Calculated properties

Crystal & Space group & Case & Theory & Remark & Result \\
\hline
zinc blende AlP & F-43m, cubic & vacant P lattice site, defect charge of +3 & HSE06 & a lower structure may have been missed; this charge state may not be the stable one & aluminum–vacancy separation for the 4 closest aluminum atoms 2.94 angstrom \\
alpha-Al$_{2}$O$_{3}$ & R-3c, rhombohedral & vacant O lattice site, zero net charge & HSE06 & a lower structure may have been missed; this charge state may not be the stable one & aluminum–vacancy separation for the 2 closest aluminum atoms 1.75 angstrom; Al–vacancy separation for the 3rd to 4th closest Al atoms 1.98 angstrom \\